[GGA-PBE] BaB6 [No. 221], ε_biax = -1.5% in the (111) plane: computed band-gap energy = 0.00 eV